First-principles data

compound & space group & functional & shear modulus [GPa] & Young's modulus [GPa] \\
\hline
Pd2TlPb3 & Fmm2 & DFT-r2SCAN & 21 & 57 \\